Computed values

| Crystal | System | Theory | Remark | Result |
|---|---|---|---|---|
| rutile TiO2 | (001) film clamped to the lattice of RhO2, space group P42/mnm | PBEsol | not checked against measurements | calculated band gap Eg 1.9 eV |
| amorphous InGaZnO4 | O atom (bonded to 2 Ga and 1 Zn; 3.58 Å from the defect) at an O vacancy holding one H (charge +1; as H on metal; the missing O was bonded to 1 In and 2 Ga; nearest metals Ga at 1.9 Å, Ga at 2.1 Å, In at 2.3 Å, Zn at 2.8 Å and Zn at 3.1 Å) | r2SCAN | not checked against measurements; a learned potential made the glass; includes a lasting rearrangement of the glass; without the cell's charged background, about 0.2 eV higher per unit of positive charge; with the core hole its sign may differ | initial-state O 1s core-level binding energy shift relative to the O average in the defect-free film 0.27 eV; O 1s binding energy shift in the initial-state approximation, relative to the same atom without the defect 0.06 eV |